Q: What does r2SCAN+U give for CoMnSbO6 [C2]?
A: The magnetization M is 0.0 μB per atom.

Task: estimate the r2SCAN+rVV10 result for BiTiO3Cl(0 0 1) [#12].
Answer: electron affinity (semilocal DFT) 4.28 eV and semilocal IP 7.10 eV

Q: What does r2SCAN+rVV10 give for the (100) surface of ThNi3Al2 [Cmmm] (no spin)?
A: The specific surface energy is 2.0 J/m2.

Q: What does r²SCAN give for Li4Al4Si4H [R3m] (remark: the magnetic order is undecided)?
A: The largest atomic magnetic moment is 0.20 μ_B, the saturation magnetic polarisation J_s is 0.04 T and the absolute DOS spin polarization at E_F is 7 %.

Q: What does LDA give for ThCu2P2 [#164]?
A: The E_form is -0.8 eV atom⁻¹.

Q: What does r2SCAN+rVV10 give for the (110) surface of ZrVSb [P4/nmm]?
A: The specific surface energy is 1.6 J/m2.

Q: What does VASP (PBEsol) give for TiOs (B2) (Os richness: 0.7)?
A: The average surface energy per unit area is 2.98 J/m2, the fractional area of exposed {100} planes is 33.8 %, the exposure percentage of the dominant crystal planes is 48.5 % and the spread in work function is 432 meV.

Task: estimate the r²SCAN result for AgMg2InTe4 [I-42m].
Answer: theoretical density 4.78 g/cm3, energy above the convex hull of competing phases 8 meV/atom and cohesive energy E_c 2.93 eV atom⁻¹